Calculated properties

r²SCAN gives Ti3MoCuNi [I4/mmm] (+1% biaxial strain in the (110) plane) a lattice constant a of 4.424 Å, a lattice constant c of 17.91 Å, a density of 6.859 g/cm³, a mean distance to the nearest neighbour of 2.639 Å, a shortest distance from Cu to its first shell of neighbours of 2.643 Å and a longest distance from Cu to its first shell of neighbours of 3.164 Å.